hybrid DFT (HSE06) run on HfZrO4 (hafnium zirconate) (space group Pc), substitutional cobalt impurity at the hafnium site, polar orthorhombic phase, Hf and Zr in alternate (001) planes, charge -1, spin 2, about C1 symmetry finished: sum of Co atomic spin populations = 3.20 electrons, sum of Hf atomic spin populations = 0.01 electrons, sum of O atomic spin populations = 0.78 electrons, sum of Zr atomic spin populations = 0.01 electrons
PBEsol on HSE06 geometries run on sinoite (disilicon dinitride oxide), substitutional cobalt impurity at the silicon site, charge -1, spin 2, about C1 symmetry finished: sum of Co atomic spin populations = 2.79 electrons, sum of N atomic spin populations = 0.82 electrons, sum of O atomic spin populations = 0.26 electrons, sum of Si atomic spin populations = 0.13 electrons